Within hybrid DFT (HSE06), a pair made of interstitial fluorine and calcium substituting for gallium in wurtzite GaN (lowest formation energy configuration for each q) (remark: not checked against measurements) is found to have a lowest diagonal component of the elastic dipole tensor in its principal axes, for charge state -2 and a Fermi level at the valence band edge (positive if it swells the crystal) of 22.4 eV, an intermediate principal component of the defect elastic dipole in charge state -2, Fermi energy at the valence-band maximum, positive for a defect that expands the host of 23.4 eV and a largest principal elastic dipole component, q = -2, Fermi level referenced to and set at the VBM (positive sign for lattice dilation) of 25.6 eV. Within PW6B95-D3(BJ)//ωB97X-D3(BJ), the TaF₅···PH₃ precursor complex on the gas-phase protolysis pathway to Ta(PH₂)F₄ + HF (multiplicity: singlet) (remark: not checked against measurements) is found to have an enthalpy relative to the separated reactants at 298 K of -56.7 kJ/mol. Within DFT (r2SCAN), a pair made of interstitial hydrogen and zinc substituting for aluminum in 2H-AlN (total magnetic moment 0 μB for q = 0 and 1 μB for q = -1, metastable configuration at q = 0) (remark: one charge is never the lowest (negative U); one vibration describes it poorly; such values missed their lab check) is found to have a S (q = 0, from the q = -1 geometry) of 67, an effective harmonic phonon energy of the q = 0 potential energy curve in the 0/-1 configuration coordinate diagram of 57 meV and an effective harmonic phonon energy of the q = -1 potential energy curve in the 0/-1 configuration coordinate diagram of 48 meV. Within DD-PBE0 on HSE06 geometries, a pair made of tungsten substituting for hafnium and carbon substituting for oxygen in monoclinic HfO₂ (space group #14) (charge -2, spin 1, on the O site with 4 Hf at a mean 2.20 Å, about C1 symmetry, nucleus: Hf with 6 O at 2.06 to 2.28 Å and 1 C at 2.17 Å, 3.24 Å from the atom with the most spin) is found to have a local spin population from Voronoi analysis of 0.034 electrons. Al₂MgO₄ (space group #227) (spinel structure, sheared along [112̄] on (111), with the other stress components free to relax) was studied in DFT (r2SCAN), where its frequency of the softest non-translational phonon mode in a small supercell under 31.5% shear strain (negative values denote imaginary modes) equals 2.91 THz. A pair made of nitrogen substituting for oxygen and hafnium substituting for aluminum in rhombohedral perovskite AlLaO₃ (C1 geometry, q = +2) was studied in PBEsol at r2SCAN's lattice, where its N–O bond length at the defect equals 1.510 angstrom. Within HISS, O_i in amorphous InGaZnO₄ (site where it relaxes to a peroxide ion in the 0 charge state, with one O coordinated to Ga at 1.95 and 2.16 Å and the other to Zn at 1.99 Å and Ga at 2.03 Å) (remark: a learned potential made the glass; not checked against measurements, and a related check on crystals missed; a single hole may be bound too weakly; one site in one model; includes a lasting rearrangement of the glass) is found to have an effective correlation energy U of -1.84 eV. Ba-doped SrTiO₃ perovskite (4 Ba replacing Sr per 8 f.u.) (one quasi-random cell, (110) film at -2% biaxial strain, space group Ama2, pseudocubic axes a ≤ b, single domain at 0 K and fixed strain) was studied in DFT (LDA) (remark: the same calculation in r2SCAN+rVV10 missed its lab check; for one orientation of the dopants; the cell is polar, so this may be a frozen ferroelectric's response; omits the quantum motion that keeps real SrTiO3 non-polar), where its directionally averaged static relative permittivity ε_r equals 124, its out-of-plane static dielectric constant equals 136, its a-axis static dielectric constant equals 133, its b-axis static k value equals 133 and its static dielectric constant along c equals 107. A Ti atom (bonded to 5 N at 2.02 to 2.19 Å and 1 Cl at 2.54 Å; bonded to the added Cl; in the electrode's outer plane) at Cl on O's site (2.3 Å into the monoclinic ZrO2(010) from the electrode's outer plane) in a stack of MIM structure with a monoclinic ZrO₂(010) dielectric and TiN(001) electrodes was studied in LAK ΔSCF on r2SCAN geometries (remark: atoms' shifts narrowly missed their lab check; one small model of the interface; the stack has a lower, rebuilt form; includes a wider rearrangement of the stack; the stack's own moments are left out), where its Ti 2p3/2 BE (vs. E_F, calibrated to one measured line) equals 454.83 eV and its Ti 2p binding energy shift with respect to the average peak position within the electrode without the defect equals -0.17 eV. Within DD-RSH-CAM, cadmium substituting for magnesium in ZnMgSe₂ (space group #115) (alloy with ordered site occupancies) (remark: a charge may not be stable; a further charge may be stable) is found to have a max. stable charge state q of 2 e and a minimum stable charge q_min of 0.00 e. Within r2SCAN+rVV10, a surface O atom (bonded to H and 2 La; accepting an H bond from O; level with the adsorbate-free surface's top heavy atom) beside the adsorbed product of the step O-H* + O-AlEt2* → (O)2AlEt* + C2H6 (earlier: AlEt3 monomer binds at O-H and loses Et as C2H6) on hydroxylated hexagonal La2O3(0001), with 10.0 OH per nm² (coverage 0.83 per nm²) (remark: one of several forms of this termination; the surface is metastable, as it has a lower form; the product may have lower forms) is found to have an O-H bond distance of 0.96 angstrom, a smallest bonded O–La distance of 2.56 angstrom, a largest bond length d(O–La) of 2.58 angstrom and a H···acceptor distance of the hydrogen bond accepted from O of 1.97 angstrom. the surface reaction CH₂CH_ads → C₂H₂_ads + H_ads on CoSi₂(110), Co/Si termination was studied in r2SCAN+rVV10//rev-vdW-DF2 (remark: the same calculation in rev-vdW-DF2 missed its lab check), where its transition-state energy relative to the adsorbed reactant equals 0.63 eV.